Calculated properties

a-Si2N2O terminated by NH2 (1.7 nm⁻²), OH (3.4 nm⁻²) and NH (3.4 nm⁻²), surface O atom (bonded to Si, and to W of the adsorbate; 1.1 Å below the adsorbate-free surface's top heavy atom) beside intact adsorbed WF6, 0.85 nm⁻² coverage
functional: r2SCAN+rVV10
remark: one small patch, and a learned potential made the glass; the surface is metastable, as it has a lower form; a bond of the surface opens
bonded O–Si distance: 1.64 Å
surface–adsorbate O–W bond length: 1.85 Å

zinc-blende SiGe, B_Si-O_i pair, ordered alloy, charge -1, C1 symmetry (nearly Cs)
functional: r2SCAN meta-GGA
remark: the structure may be metastable in r2SCAN
O–Si bond length at the defect (64-site supercell, single k-point): 1.601 Å
average B–Ge bond length (4 bonds of the defect B, 64-site supercell, single k-point): 2.138 Å
net μ_spin: 0 Bohr magnetons